Within r2SCAN+U+rVV10, Ni₂(SeO₃)(SeO₄) (Cm, #8) is found to have a b-axis hole effective mass of 5.6 mₑ, a hole effective mass at 15° from the c* axis of 6.1 mₑ and a hole eff. mass (15° from a) of 7.8 mₑ. Within DFT-r2SCAN, LiYW₂O₈ (P2/c, #13) is found to have a b-axis hole effective mass of 2.5 mₑ, an effective hole mass 11° away from the [10−1] direction of 3.0 mₑ and an effective hole mass along a direction tilted 31° from the normal to the b–c plane of 8.5 mₑ.